First-principles data

Compound, Symmetry, System, Theory, Remark, Result
Br4 Mo1, C2/m, "neutral missing Mo atom, 30-atom cell", rVV10, "doubtful: the cell, or its vacuum, may be too small for this result", total magnetic moment per cell 4 μ_B; largest atomic spin magnetic moment 0.844 μ_B
Ga1 I4 Y1, C2/m, "neutral antisite Y on the Ga sublattice, 36-atom cell", N12, doubtful, total magnetic moment per cell 0.001 μ_B; largest atomic spin magnetic moment 0.000 μ_B
C2 Cs1 I3 N2, Pmmn, "Si substituting for N, 1 in 8", r2SCAN+D4, doubtful: the cell isn't fully relaxed, total magnetic moment per cell 1 μ_B; largest atomic spin magnetic moment 0.279 μ_B
Be1 Se2 Zn1, Cm, "neutral Cu interstitial, 32-atom cell", PBEsol, "doubtful: the moment doesn't fit the electron count, so bands are partly filled on this k-mesh", total magnetic moment per cell 0.780 μ_B; largest atomic spin magnetic moment 0.109 μ_B
C3 N6 Y2, C2/m, "Ga substituting for C (site 1 of 2), 1 in 9", LDA, -, total magnetic moment per cell 0.999 μ_B; largest atomic spin magnetic moment 0.291 μ_B
Co2B2O5, P-1, "Fe substituting for Co (site 2 of 2), 1 in 8", PBEsol, -, total magnetic moment per cell 25 μ_B; largest atomic spin magnetic moment 3.612 μ_B
Ac1 Fe1 H6 Na1, P3m1, "neutral missing Ac atom, 54-atom cell", MS0, -, total magnetic moment per cell 3 μ_B; largest atomic spin magnetic moment 1.022 μ_B
Ba1 Li2 Si1 Te4, I-42m, "Sb substituting for Te, 1 in 16", r2SCAN, -, total magnetic moment per cell 1 μ_B; largest atomic spin magnetic moment 0.264 μ_B
Ba2 Mn1 S3, Pnma, "neutral missing Mn atom, 48-atom cell", r2SCAN+rVV10, not the ground state, total magnetic moment per cell 33 μ_B; largest atomic spin magnetic moment 4.267 μ_B
B2 Mn1 O6 Ti1, R-3, "neutral missing Ti atom, 40-atom cell", PBEsol+U, -, total magnetic moment per cell 16 μ_B; largest atomic spin magnetic moment 4.172 μ_B
Ac2 Mg1 Ni1 O6, Fm-3m, "N substituting for O, 1 in 24", PBEsol+U, -, total magnetic moment per cell 1 μ_B; largest atomic spin magnetic moment 0.535 μ_B
beta-Mn3Al9Si, -, "Pb substituting for Al (13-fold site), 1 in 18", PBEsol, "doubtful: the moment doesn't fit the electron count, so bands are partly filled on this k-mesh", total magnetic moment per cell 6.115 μ_B; largest atomic spin magnetic moment 1.224 μ_B
In1 N4 Sc1 Y2, C2/m, "neutral missing Y atom (site 1 of 2), 32-atom cell", r2SCAN, -, total magnetic moment per cell 2.986 μ_B; largest atomic spin magnetic moment 0.397 μ_B
β-InSe, -, "Cd substituting for In, 1 in 16", r2SCAN+D3(BJ), "doubtful: the moment doesn't fit the electron count, so bands are partly filled on this k-mesh", total magnetic moment per cell 0.556 μ_B; largest atomic spin magnetic moment 0.040 μ_B
Cu1 La1 O8 W2, P-1, "N substituting for O (site 7 of 8), 1 in 16", r2SCAN+rVV10, -, total magnetic moment per cell 1 μ_B; largest atomic spin magnetic moment 0.492 μ_B
In6 N8 Si1 Zn1, P-42m, "Al substituting for Si, 1 in 4", r2SCAN, doubtful, total magnetic moment per cell 1 μ_B
Mo2 S3 Te5 V2, P3m1, "In substituting for Mo (site 1 of 2), 1 in 6", HSE06, -, total magnetic moment per cell 10.36 μ_B; largest atomic spin magnetic moment 1.701 μ_B
CsClF6, R-3, "neutral Li interstitial, 24-atom cell", PBEsol+D3, -, total magnetic moment per cell 1 μ_B; largest atomic spin magnetic moment 0.414 μ_B
Al3 As6 Ga1 In2, P31m, "neutral antisite Al on the As sublattice (next to 1 Al, 1 Ga and 2 In), 36-atom cell", r2SCAN, doubtful, total magnetic moment per cell 0.250 μ_B; largest atomic spin magnetic moment 0.033 μ_B
Ag2CdGeS4, Pmn21, "Mo substituting for Ag, 1 in 8", r2SCAN+D3(BJ), -, total magnetic moment per cell 1 μ_B; largest atomic spin magnetic moment 0.566 μ_B
RbCrSnSe4, Pm, "In substituting for Sn, 1 in 4", PBEsol, "doubtful: the moment doesn't fit the electron count, so bands are partly filled on this k-mesh", total magnetic moment per cell 10.74 μ_B; largest atomic spin magnetic moment 2.749 μ_B
Cl6 Pb1 Rb1 Sb1, P312, "neutral antisite Pb on the Cl sublattice, 27-atom cell", PBEsol, -, total magnetic moment per cell 0.999 μ_B; largest atomic spin magnetic moment 0.268 μ_B
monoclinic LaVO4, -, "In substituting for vanadium, 25% In", PBEsol+U, "doubtful: the moment doesn't fit the electron count, so bands are partly filled on this k-mesh", total magnetic moment per cell 0.945 μ_B; largest atomic spin magnetic moment 0.647 μ_B
Ni6 P2 Sr1, P4/mmm, "neutral antisite Ni on the P sublattice, 36-atom cell", r2SCAN+rVV10, doubtful, total magnetic moment per cell 8.003 μ_B